Computed values

LaTc4Si2 in Cmmm, no. 65 by PBEsol → logarithmic average phonon frequency ω_log 20.4 meV, defect-free London length λ_L 70 nm, ξ_0 (clean limit) 48 nm, superconducting gap variation over the Fermi surface 61 %, λ⟨ω²⟩ 409 meV²